First-principles data

We ran r2SCAN+rVV10 on Hf(MeCp)2Me(OMe) adsorbed on bare α-MoO3(010) (intact molecule, surface coverage 0.77 nm^-2) (remark: electrons probably enter the slab's conduction band, so it's sensitive to the cell and method; at best metastable, as a reacted form is lower in r2SCAN+rVV10) and found that its shortest bond from adsorbate C to surface O is 1.38 Å, its largest change in Hf-C bond length on adsorption is 0.313 Å, its largest change in Hf-O bond length on adsorption is -0.032 Å and its largest change in C-H bond length on adsorption is 0.029 Å.
We ran rev-vdW-DF2 on 1,3-dimethylimidazol-2-ylidene adsorbed on Ru(0001), with a quarter layer of O in hcp hollows (2×2) (intact molecule, surface coverage 0.99 nm^-2) (remark: a bond of the surface opens) and found that its shortest bond from adsorbate C to surface O is 1.27 Å.
When CF2 on the fluorinated (111) surface of bixbyite In2O3 carrying 3.4 bridging F atoms per nm² (intact molecule, surface coverage 0.56 nm^-2) is calculated with r2SCAN+rVV10 (remark: electrons probably enter the slab's conduction band, so it's sensitive to the cell and method; at best metastable, as a reacted form is lower in r2SCAN+rVV10; a bond of the surface opens), the shortest bond from adsorbate C to surface O is 1.30 Å and the largest change in C-F bond length on adsorption is 0.082 Å.
When CF3 adsorbed on Ir(111), with a quarter layer of O in fcc hollows (2×2) (coverage 0.98 per nm², intact) is calculated with vdW-DF2 (remark: a bond of the surface opens), the shortest bond from adsorbate C to surface O is 1.29 Å.
We ran rev-vdW-DF2 on 3-hexyne adsorbed on bare RuO2(110) (intact molecule, surface coverage 0.85 nm^-2) and found that its shortest bond from adsorbate C to surface O is 1.35 Å.
We ran r2SCAN+rVV10 on 3-hexyne adsorbed on bare monoclinic WO3(001) (intact molecule, surface coverage 0.92 nm^-2) (remark: the gap nearly closes, so it's sensitive to the cell and method) and found that its shortest bond from adsorbate C to surface O is 1.35 Å and its largest change in C-C bond length on adsorption is 0.145 Å.